{"formula": "tetragonal scandium niobium fluoride (ScNbF7)", "sg": "P42nm, no. 102", "case": "element: F, temperature: 800, vacancies: 4", "xc": "PET-OMat corrected by BEEF-vdW, by classical dynamics", "log10 F self-diffusivity (or upper limit) in MD simulations with a DFT-corrected force field at T = 800 K and 4% F-site vacancy concentration [cm²/s]": -5.46, "log10 partial ionic conductivity of fluorine at 800 K with 4% of F sites unoccupied (DFT-corrected force-field MD, value or upper bound) [S/cm]": -0.72}